First-principles data

Calculations on the reaction MoHO2I* → MoO2I* + H* on Mo(110) with harmonic transition-state theory on rev-vdW-DF2 (remark: this method missed its lab check on barriers) yield a log10 k_f(200 °C) in s⁻¹ of 9.3, a log10 k_f(300 °C) in s⁻¹ of 10.0 and a log10 k_f(400 °C) in s⁻¹ of 10.5.

Calculations on the reaction Zr(CH3)* → Zr* + CH3* on Si-terminated ZrSi2(021) (axes c < a < b) with harmonic transition-state theory on RPBE//rev-vdW-DF2 (remark: an earlier saddle may be higher) yield a log10 k_f(200 °C) in s⁻¹ of 8.2, a log10 k_f(300 °C) in s⁻¹ of 8.8, a log10 k_f(400 °C) in s⁻¹ of 9.1 and a log10 of the reverse rate constant in s⁻¹ at 300 °C, per site at unit coverages of 8.9.

With harmonic transition-state theory on RPBE//rev-vdW-DF2, we obtain for the surface reaction CH2C(CH2)OH_ads → CH2C(CH)OH_ads + H_ads on single-crystal Ir(111) a log10 k_f(200 °C) in s⁻¹ of 7.5, a log10 k_f(300 °C) in s⁻¹ of 8.4, a log10 k_f(400 °C) in s⁻¹ of 9.1 and a log10 of the reverse rate constant in s⁻¹ at 300 °C, per site at unit coverages of 7.0.

Calculations on the dissociation of adsorbed OSiO into adsorbed SiO and O on the Al/Sc-terminated Al3Sc(111) surface with harmonic transition-state theory on RPBE//rev-vdW-DF2 yield a log10 k_f(200 °C) in s⁻¹ of 9.7, a log10 k_f(300 °C) in s⁻¹ of 10.2, a log10 k_f(400 °C) in s⁻¹ of 10.5 and a log10 of the reverse rate constant in s⁻¹ at 300 °C, per site at unit coverages of 8.0.

Calculations on dissociation of adsorbed RuCl3 into RuCl2* and Cl* on Al-terminated RuAl(100) with harmonic transition-state theory on rev-vdW-DF2 (remark: this method missed its lab check on barriers; a bond is so stretched that an adsorbate may be little more than its pieces) yield a log10 k_f(200 °C) in s⁻¹ of 12.2, a log10 k_f(300 °C) in s⁻¹ of 12.3 and a log10 k_f(400 °C) in s⁻¹ of 12.3.

With harmonic transition-state theory on RPBE//rev-vdW-DF2, we obtain for the reaction Ru(C2H5)Cp(CO)2* → RuCp(CO)2* + C2H5* on Ru(0001) precovered with 3.8 NH per nm² (lateral cell area: 1.59 nm²) (remark: may be too fast, as any rise to the separated fragments isn't counted; the reactant is unbound in this method, so this means little) a log10 k_f(200 °C) in s⁻¹ of 6.4, a log10 k_f(300 °C) in s⁻¹ of 7.7 and a log10 k_f(400 °C) in s⁻¹ of 8.7.

Calculations on the surface reaction CH2CH2OH_ads → CH2CHOH_ads + H_ads on single-crystal Pt(111) with harmonic transition-state theory on RPBE//rev-vdW-DF2 yield a log10 k_f(200 °C) in s⁻¹ of 10.3, a log10 k_f(300 °C) in s⁻¹ of 10.9, a log10 k_f(400 °C) in s⁻¹ of 11.3 and a log10 of the reverse rate constant in s⁻¹ at 300 °C, per site at unit coverages of 6.6.

Calculations on the reaction AlH(hfac)* → AlH* + hfac* on Rh(111) (hfac: hexafluoroacetylacetonate) with harmonic transition-state theory on RPBE//rev-vdW-DF2 (remark: only an estimate, as no saddle converged) yield a log10 k_f(200 °C) in s⁻¹ of -5.9, a log10 k_f(300 °C) in s⁻¹ of -2.6, a log10 k_f(400 °C) in s⁻¹ of -0.2 and a log10 of the reverse rate constant in s⁻¹ at 300 °C, per site at unit coverages of 8.7.

With harmonic transition-state theory on optB88-vdW//rev-vdW-DF2, we obtain for COOH(ads) → CO(ads) + OH(ads) on NbSi2(10-12) with Si termination (remark: the same calculation in rev-vdW-DF2 missed its lab check on barriers; the surface itself rearranges) a log10 k_f(200 °C) in s⁻¹ of 6.1, a log10 k_f(300 °C) in s⁻¹ of 7.4, a log10 k_f(400 °C) in s⁻¹ of 8.4 and a log10 of the reverse rate constant in s⁻¹ at 300 °C, per site at unit coverages of -4.3.

With harmonic transition-state theory on rev-vdW-DF2, we obtain for the dissociation of adsorbed CH3N into adsorbed CH3 and N on the Si/Ti-terminated Ti5Si3(0001) surface (remark: this method missed its lab check on barriers; the program warned about an electronic state) a log10 k_f(200 °C) in s⁻¹ of -0.2, a log10 k_f(300 °C) in s⁻¹ of 2.3, a log10 k_f(400 °C) in s⁻¹ of 4.0 and a log10 of the reverse rate constant in s⁻¹ at 300 °C, per site at unit coverages of -9.8.

With harmonic transition-state theory on optB88-vdW//rev-vdW-DF2, we obtain for the reaction Mo(Cp)* + H* → Mo* + CpH* on Si-terminated tetragonal MoSi2(112) (remark: the same calculation in rev-vdW-DF2 missed its lab check on barriers; the saddle is only one stage's, and another may be higher; a much lower path may exist; DFT didn't follow the whole path) a log10 of the forward rate constant in site⁻¹ s⁻¹ at 200 °C and unit coverages of -17.2, a log10 of the forward rate constant in site⁻¹ s⁻¹ at 300 °C and unit coverages of -12.0, a log10 of the forward rate constant in site⁻¹ s⁻¹ at 400 °C and unit coverages of -8.3 and a log10 of the reverse rate constant in s⁻¹ at 300 °C, per site at unit coverages of 6.7.

Calculations on the reaction Rh(CH3CH(CH2)CH3)Cl2* → Rh(CH3C(CH2)CH3)Cl2* + H* on Al/Rh-terminated RhAl(110) with harmonic transition-state theory on RPBE//rev-vdW-DF2 (remark: the saddle is mainly another motion than the bond's breaking; further bonds break past the saddle) yield a log10 k_f(200 °C) in s⁻¹ of 9.4, a log10 k_f(300 °C) in s⁻¹ of 10.0, a log10 k_f(400 °C) in s⁻¹ of 10.4 and a log10 of the reverse rate constant in s⁻¹ at 300 °C, per site at unit coverages of 7.4.

Calculations on the reaction Cu(dmap)2* → Cu(dmap)* + dmap* on Al-terminated θ-CuAl2(001) precovered with 3.8 CH3 per nm² (1.83 nm² cell, dmap: 1-dimethylamino-2-propoxide) with harmonic transition-state theory on r2SCAN+rVV10//rev-vdW-DF2 (remark: the same calculation in rev-vdW-DF2 missed its lab check on clean surfaces' barriers; the surface itself rearranges; the layer rearranges into a higher form than its reference, and a lower one may exist; the saddle has no imaginary mode on a rigid slab; the search may have missed a lower arrangement of the layer; may be too fast, as any rise to the separated fragments isn't counted) yield a log10 k_f(200 °C) in s⁻¹ of 12.2, a log10 k_f(300 °C) in s⁻¹ of 12.3 and a log10 k_f(400 °C) in s⁻¹ of 12.3.

Calculations on Ta(CH3)Cl(ads) → Ta(CH3)(ads) + Cl(ads) on ε-TaN(10-11) (N termination) with harmonic transition-state theory on r2SCAN+rVV10//rev-vdW-DF2 (remark: the same calculation in rev-vdW-DF2 missed its lab check on barriers) yield a log10 k_f(200 °C) in s⁻¹ of 8.1, a log10 k_f(300 °C) in s⁻¹ of 9.1, a log10 k_f(400 °C) in s⁻¹ of 9.8 and a log10 of the reverse rate constant in s⁻¹ at 300 °C, per site at unit coverages of 8.1.

With harmonic transition-state theory on rev-vdW-DF2, we obtain for the dissociation of Al(acac)Cl2* into Al(acac)Cl* and Cl* on Al/Co-terminated CoAl(110) (acac: acetylacetonate) (remark: this method missed its lab check on barriers; the saddle has no imaginary mode on a rigid slab) a log10 k_f(200 °C) in s⁻¹ of 9.1, a log10 k_f(300 °C) in s⁻¹ of 9.7, a log10 k_f(400 °C) in s⁻¹ of 10.0 and a log10 of the fraction of gas-phase collisions with the surface that lead to reaction at 300 °C of 0.0.

Calculations on the decomposition of adsorbed SiH3N(C(CH3)(NCH(CH3)2))(CH(CH3)2) to adsorbed N,N'-diisopropylacetamidinate and adsorbed SiH3 on the silicon-terminated (111) surface of NiSi2 (iPr-amd: N,N'-diisopropylacetamidinate) with harmonic transition-state theory on optB88-vdW//rev-vdW-DF2 (remark: the same calculation in rev-vdW-DF2 missed its lab check on barriers) yield a log10 k_f(200 °C) in s⁻¹ of 6.7, a log10 k_f(300 °C) in s⁻¹ of 7.4, a log10 k_f(400 °C) in s⁻¹ of 7.9, a log10 of the reverse rate constant in s⁻¹ at 300 °C, per site at unit coverages of -1.4 and a log10 of the fraction of gas-phase collisions with the surface that lead to reaction at 300 °C of -3.7.